The O–Be complex (O_P–Be_In) in cubic InP (F-43m, cubic) (charge +2, atom: P with 1 O at 1.61 Å and 3 In at 2.55 to 2.60 Å, 1.6 Å from the defect) was studied in HSE06 ΔSCF on r2SCAN geometries (remark: such values missed their lab check, which had only other elements; one k-point can split like atoms by about 0.3 eV), where its P 2p core-electron binding energy shift (ΔCEBE) relative to the pristine lattice equals 1.76 eV. Within r2SCAN+rVV10, an MFM capacitor at V = 0 (film: Pca21 Hf0.5Zr0.5O2 (001), both electrodes: Mo (110)) (8 cation planes thick, ordered alloy, bcc Mo strained to fit the film, abrupt single-domain model, polarization counted from cubic fluorite, with Zr in place of all the outermost cations at its top interface, polarized toward the top interface) (remark: the same calculation in HSE06 missed its lab check) is found to have a φ_Bn at the interface where P points from the electrode into the film of 1.67 eV, an n-type Schottky barrier with polarisation pointing towards the interface of 2.17 eV, a hole SBH at the interface on the tail side of the polarization vector of 2.95 eV and a hole SBH at the interface on the head side of the polarization vector of 2.45 eV. The Zn–Li complex (Zn_Al–Li_Al) in w-AlN (charge -1, spin 1, about Cs symmetry, nucleus: Li with 4 N at 1.92 to 2.23 Å, part of the defect, 2.23 Å from the atom with the most spin) was studied in r2SCAN on HSE06 geometries, where its ⁷Li isotropic hyperfine coupling constant equals -7.03 MHz, its anisotropic ⁷Li hyperfine constant b (A∥ = a + 2b) equals -1.60 MHz, its C_Q(⁷Li) equals 0.36 MHz and its net spin within the atom's Voronoi cell equals 0.061 electrons. The etch reaction SnF4(s) + HBr(g) → SnF3Br(g) + HF(g) of crystalline SnF4 (I4/mmm) was studied in RPBE//r2SCAN+rVV10 (remark: only r2SCAN+rVV10 has a lab check's verdict), where its ΔE_overall per atom removed equals -0.30 eV. subsurface interstitial F under the Mo(100) surface (1.3 F atoms/nm², most stable site 2.15 to 4.3 Å deep) was studied in rev-vdW-DF2 (remark: this method missed its lab check on pure metals), where its energy of absorption per F atom from HF gas, releasing ½ H2 gas (negative for exothermic uptake) equals 4.05 eV and its relative energy (on-surface fluorine taken as zero) equals 5.73 eV. Within a mean-field microkinetic model on RPBE//rev-vdW-DF2 (worse than guessing on published processes), thermal ALD of CuAl on Al/Cu-terminated η2-CuAl(001) (axes b < c < a) from [CuCl]3, then AlH(CH3)2 (doses: 10 Pa for 2 s then 100 Pa for 10 s, with 5 s purges) (remark: this model missed its lab check; growth may be false or begin too cold, as the functionals may put it too far downhill; growth from the precursor alone may be false; saturation is unsure, as dense layers rebuild the surface; unlimited, CVD-like growth from an endless supply of gas, off the film's composition; the amount may depend on the film's assumed reach; the co-reactant alone keeps depositing its own metal) is found to have a net number of Al atoms deposited per unit area per cycle at 100 °C of 61 atoms/nm², a net number of Cu atoms deposited per unit area per cycle at 100 °C of 30 atoms/nm², a net number of Al atoms deposited per unit area per cycle at 200 °C of 7200 atoms/nm², a net number of Cu atoms deposited per unit area per cycle at 200 °C of 69 atoms/nm², a net number of Al atoms deposited per unit area per cycle at 300 °C of 130000 atoms/nm² and a net number of Cu atoms deposited per unit area per cycle at 300 °C of 68 atoms/nm². An O atom (bonded to 2 In, 1 Ga and 1 Zn; 2.59 Å from the defect) at interstitial H (charge -1; as a hydroxyl; nearest metals Ga at 2.6 Å, In at 2.7 Å, In at 2.8 Å, In at 3.0 Å and In at 3.4 Å) in amorphous In-Ga-Zn oxide (In:Ga:Zn = 3:2:1) was studied in r²SCAN (remark: not checked against measurements; a learned potential made the glass; it may ionize in a larger cell; metals trap two of the electrons, and in HSE06 such forms are almost never as stable as charge +1; without the cell's charged background, about 0.2 eV higher per unit of positive charge; with the core hole its sign may differ), where its O 1s binding energy shift in the initial-state approximation, relative to the O mean in the pristine film equals -0.10 eV and its defect-induced initial-state shift in the O 1s binding energy of the same atom equals 0.01 eV. Within r²SCAN, FeAl (Pm-3m, cubic) (tensile loading in the [110] direction, uniaxial stress state) (remark: a lower, probably false magnetic state was set aside; run without spin, though a magnetic state lies lower at the highest stress; past the first instability in r2SCAN) is found to have a tensile Cauchy stress σ at a strain of 22.5% of 40.6 GPa, a tensile Cauchy stress σ at a strain of 25% of 41.4 GPa, a tensile Cauchy stress σ at a strain of 27.5% of 41.6 GPa, a tensile Cauchy stress σ at a strain of 30% of 41.3 GPa and a tensile Cauchy stress σ at a strain of 32.5% of 40.5 GPa. the aqueous cleavage of the Sn-O bond of Sn(OH)3-OSn(OH)3 (a cluster model of SnO2) by H2SO4 (3 further explicit waters, etchant at 1 mol/L, its parts already together, a path on which the metal first binds the new group) was studied in PBE0-D3(BJ)/SMD//B3LYP-D4 (remark: this method missed its lab check; includes the metal's uptake of water; the metal may hold too few waters; forms with a further bridge, which can be much lower, were left out), where its G(TS1) − G(separated reactants) for Sn–O formation at 25 °C equals -76.3 kJ mol⁻¹ and its relative Gibbs energy of the post-reaction complex (25 °C, separated reactants as zero) equals -90.7 kJ mol⁻¹. Within optB88-vdW//rev-vdW-DF2, the step MoCl5* + Si* -> MoCl4* + SiCl* over Mo/Si-terminated tetragonal-phase MoSi2(110) (remark: this method puts whole depositions too far uphill) is found to have a ΔE_r (each adsorbed species calculated separately) of -0.09 eV. Within HSE, the Sr–F complex (Sr_Hf–F_O) in monoclinic HfO2 (ground-state structure at each charge state q) (remark: not checked against measurements) is found to have a relaxation volume at charge -1, Fermi level at the top of the valence band of 13.1 Å3, an Ω_rel for q = -1 with E_F at the conduction-band minimum of 13.0 Å3, a change in formation energy per unit tensile biaxial strain in the (001) plane for charge state -1 with the Fermi level at the valence band maximum of -252 meV/% and a strain derivative of the defect formation energy under uniaxial tension along [100], charge state -1, Fermi level at the VBM of -123 meV/%. Within ωB97M-V//r2SCAN+rVV10, the ligand transfer F* + Al(CH3)3 → CH3* + AlF(CH3)2, which hands CH3 to a top Al atom (originally bonded to 3 O and 3 F; already with 2 CH3 in place of as many F) on fluorinated α-Al2O3(0001), θ(F) = 15.3 nm⁻² (periodic surface cell, 1.37 nm² in area) (remark: not checked against measurements; a surface atom is also pulled from its site; other bonds change too) is found to have a reaction energy at infinite separation of both reactants and products of 1.58 eV, a reaction energy before product desorption, relative to the separated reactants of 0.40 eV and an energy to desorb the gaseous product of 1.18 eV. Within HSE06-D3(BJ) on r2SCAN+rVV10 geometries, a bilayer of GaSe-type In2SeTe (Te-In-In-Se from the bottom) on GaSe-type In2SeTe (Se-In-In-Te from the bottom) in AbbA AccA stacking (sites lettered from the bottom, anions in capitals) (remark: not checked against measurements; sensitive to the layer spacing, which this method didn't relax) is found to have an E_rel vs. AbbA BaaB stacking of 159.17 meV per unit cell. Within r2SCAN + T-matrix and Boltzmann transport, Sb-site N (N_Sb) in zinc-blende GaSb (F-43m, cubic) (neutral charge state) (remark: this method missed its lab check) is found to have a defect concentration for a 10% reduction in lattice thermal conductivity at 300 K of 1.4e+19 cm⁻³ and a defect concentration for a 50% reduction in lattice thermal conductivity at 300 K of 2e+20 cm⁻³. polar orthorhombic (Pca21) ZrO2 with Sr on 6.25% of the cation sites and Nb on 12.5% of the cation sites (stress-free, one quasi-random Zr26Nb4Sr2O64 cell, single domain, axis 1 the long one and 3 along the polarization as counted from fluorite) was studied in HSE (remark: not checked against measurements), where its elastic tensor component C11 equals 233 GPa, its elastic tensor component C22 equals 352 GPa, its elastic tensor component C33 equals 365 GPa, its elastic tensor component C23 equals 116 GPa, its elastic tensor component C13 equals 62 GPa and its elastic tensor component C12 equals 85 GPa. Au on Hf's site in HfZrO4 (Pc) (net spin 1 μB at charge 0 and 0 μB at charge -1) was studied in DD-r2SCAN (remark: the host also self-traps holes; such values missed their lab check), where its vertical PL energy, valence band hole captured by the defect at q = -1 equals 0.69 eV and its vertical valence-band-to-defect transition energy, initial charge 0 equals 3.03 eV. Within rev-vdW-DF2//r2SCAN+rVV10, the reaction Sn-O-H* + LaCp3 → Sn-O-La(C5H5)2* + CpH (next cycle's ligand exchange; following O-H* + SnCl4 → O-SnCl3* + HCl and then O-SnCl3* + H2O → O-SnCl2(OH)* + HCl and then O-SnCl2(OH)* + H2O → O-SnCl(OH)2* + HCl and then O-SnCl(OH)2* + H2O → O-Sn(OH)3* + HCl; the grafted Sn is bonded to one O and one OH of the surface) on α-cristobalite SiO2(101) at a hydroxyl coverage of 4.9 nm⁻² (one OH per silanol Si) (simulation box cross-sectional area: 1.63 nm2) (remark: r2SCAN+rVV10 missed its lab check on barriers; the starting surface has a lower form) is found to have an E_act (adsorbed reactants → TS) of 0.70 eV, an E(TS) − E(separated reactants) of -0.70 eV and a reverse activation barrier E_a,r with respect to the adsorbed products of 0.47 eV. Within PW6B95-D3(BJ)//ωB97X-D3(BJ), the product complex of the gas-phase ligand exchange WH3(O)F + AlH3 → WH4(O) + AlH2F (singlet) (remark: not checked against measurements) is found to have a H(298 K) − ΣH(free reactants, 298 K) of -182.7 kJ mol⁻¹. An ordered monolayer of the thiol C8H18S (R-SH → RS* + ½ H2, R = octyl) on pristine Ni(111) (coverage 3.85 molecules nm⁻², 1 per surface cell) was studied in optB88-vdW on rev-vdW-DF2 geometries (remark: this kind of calculation missed its lab check; such changes were mostly too negative; noisy by about 0.05 eV), where its work-function modification Δϕ due to the coating equals -1.33 eV. P on Si's site next to a vacancy of Si in ZrSiO4 (I41/amd) (charge -3, atom: O with 1 P at 1.55 Å and 2 Zr at 2.20 to 2.39 Å, 1.5 Å from the defect) was studied in HSE06 ΔSCF on r2SCAN geometries (remark: such values missed their lab check), where its O 1s core-electron binding energy shift (ΔCEBE) relative to the pristine lattice equals 0.40 eV. A W atom (bonded to 5 Se at 2.49 to 2.53 Å and 2 W at 3.08 Å; 2.5 Å from the defect's centre; 3.2 Å into the monolayer WSe2 from the other interface) at a Se vacancy (charge 0; 1.6 Å into the monolayer WSe2 from the interface) in a stack of a-HfO2/ML-WSe2 was studied in HSE06 ΔSCF on HSE06+D3(BJ) geometries (remark: atoms' shifts narrowly missed their lab check; one small model of the interface), where its E_B(W 4f, with defect) − E_B(W 4f, same atom without defect) equals 0.04 eV. Within r2SCAN+rVV10, a 6-atom Pt cluster on monolayer 1T-PtSe2 (lowest form found, unreacted with the surface) (remark: this method missed its lab check; rests on an intact structure that is metastable against reacting with the surface) is found to have a binding energy per atom relative to isolated adatoms (positive = bound) of 1.18 eV, a single-atom removal energy, referenced to an isolated adatom on the surface of 1.71 eV, an E_f/atom, referenced to the bulk metal of 1.80 eV, an average energy per atom needed to remove all atoms of the cluster from the surface to vacuum as free atoms of 4.31 eV, a dissociation energy into adsorbed 4-atom and 2-atom clusters of 2.50 eV and a dissociation energy into adsorbed 3-atom and 3-atom clusters of 3.10 eV. Within HSE06 on r2SCAN+rVV10 geometries, layered hexagonal phase of Al0.75Sc0.25N containing magnesium at 4.17% and zirconium at 4.17% of the cation sites, constrained to stay flat (zero pressure, one Al32Sc12Zr2Mg2N48 SQS) (remark: not checked against measurements) is found to have a valence-band-edge shift from the wurtzite phase, referenced to the anions of 1.11 eV and a conduction band minimum relative to that of the wurtzite phase, anion-aligned of -0.19 eV. Within r2SCAN+rVV10//rev-vdW-DF2, the reaction Ti(N(CH3)2)Cl* → Ti(N(CH3)2)* + Cl* on Si/Ti-terminated C54-TiSi2(131) (axes a < b < c) (remark: the same calculation in rev-vdW-DF2 missed its lab check; the saddle has no imaginary mode on a rigid slab) is found to have a forward activation barrier from the adsorbed reactant of 1.42 eV. Rh on Si's site in 3C-SiC (F-43m) (3C polytype, charge -1, spin 1, about Cs symmetry, nucleus: Si with 4 C at 1.87 to 1.90 Å, 3.08 Å from the atom with the most spin, mean of 2 alike) was studied in r2SCAN on HSE06 geometries (remark: the ground state is unsure; the isotropic part lacks core polarization), where its ²⁹Si isotropic hyperfine coupling constant equals -1.79 MHz and its anisotropic HF interaction constant b for ²⁹Si (defined by A∥ = a + 2b) equals -0.27 MHz. polar orthorhombic (Pca21) Hf0.75Zr0.25O2 with Si on 3.12% of the cation sites (stress-free, one quasi-random Hf23Zr8SiO64 cell) was studied in r²SCAN (remark: not checked against measurements), where its cell parameter a equals 5.277 Å, its cell length b equals 5.027 Å and its lattice constant c equals 5.056 Å. Within DD-r2SCAN, the N–Mg complex (N_O–Mg_Zn) in InGaZnO4 (P2/m, monoclinic) (cation-ordered structure, O site coordinated by 2 Ga + 2 Zn (mean distance 2.03 Å), total magnetic moment 1 μB for q = 0 and 0 μB for q = -1) (remark: the pair isn't bound at some charges; such barriers missed their lab check, and real ones can be far lower) is found to have a classical activation energy for electron capture at charge 0, from the CC diagram of 0.00 eV, an electron capture barrier from Marcus theory (initial charge state 0) of 0.00 eV and a Marcus hole-capture barrier, q = -1 of 0.44 eV. Within r²SCAN, the Si–Si complex (Si_In–Si_In) in c-In2O3 (charge +2, C1 symmetry, local vibrational mode: the 4th highest of 8 found about its light atoms) (remark: its lab check passed, but had no case like this; further local modes may be missing) is found to have a harmonic frequency shift Δω of the defect with a ³⁰Si–³⁰Si pair relative to ²⁸Si–²⁸Si of -8.1 cm-1 and a harmonic wavenumber shift Δν for ¹⁸O-for-¹⁶O substitution at one oxygen atom 1.69 Å from the defect's silicon of -17.7 cm-1. the deprotonation of aqueous [Ce(C2H5O7P2)(H2O)6] to give [Ce(C2H4O7P2)(H2O)4]⁻, 2 H2O and H⁺ (ligand, in any protonation state: 1-hydroxyethane-1,1-diphosphonate) was studied in r2SCAN-D4/SMD//B3LYP-D4 with 12 explicit outer waters (remark: the same calculation in ωB97M-V/SMD missed its lab check; the method's mean absolute error on like measurements is 2.6 log units; Ce's f orbital was held fixed, which can move it by several kJ/mol), where its −log K_a at 25 °C equals 4.1. C on O's site next to Nb on Zr's site in monoclinic ZrO2 (P21/c) (charge -2, spin 1/2, on the O site with 4 Zr at a mean 2.21 Å, about C1 symmetry, nucleus: O with 2 Zr at 2.03 to 2.12 Å and 1 Nb at 2.11 Å, 2.11 Å from the atom with the most spin) was studied in HSE, where its ¹⁷O isotropic hyperfine coupling constant equals 3.63 MHz, its anisotropic ¹⁷O hyperfine coupling constant b (A∥ = a + 2b) equals -2.00 MHz, its ¹⁷O NQCC equals -1.16 MHz, its η_EFG equals 0.75, its net spin within the atom's Voronoi cell equals 0.028 electrons and its s-projected spin magnetization within the atom's PAW sphere equals -0.001 electrons. An O atom (bonded to 2 In at 2.07 to 2.11 Å and 1 W at 2.22 Å; bonded to the added W; 6.0 Å into the amorphous InGaZnO4 from the other interface) at W on Ga's site with added H (charge +4; 6.8 Å into the amorphous InGaZnO4 from the interface) in a stack of non-crystalline SiO2 layer over a non-crystalline InGaZnO4 underlayer was studied in r2SCAN ΔSCF on HSE06 geometries (remark: atoms' shifts narrowly missed their lab check; one small model of the interface; includes a wider rearrangement of the stack; an unsure alignment), where its E_B(O 1s, with defect) − E_B(O 1s, same atom without defect) equals 1.17 eV. Within r²SCAN, a Zn atom (bonded to 4 O; to 5 O without the defect; 3.94 Å from the defect) at an O vacancy with one H 2.2 Å away (charge -1; as H on metal; the missing O was bonded to 2 Ga and 1 Zn; the metals nearest to the vacant site are Ga at 1.4 Å, Ga at 1.6 Å, Zn at 2.4 Å, Ga at 2.7 Å and Zn at 3.1 Å) in amorphous gallium-zinc oxide (5:1 Ga:Zn) (remark: such values missed their lab check; a learned potential made the glass; metals trap two of the electrons) is found to have a ⁶⁷Zn quadrupole coupling constant (C_Q) of -27.4 MHz and a quadrupolar asymmetry of 0.70.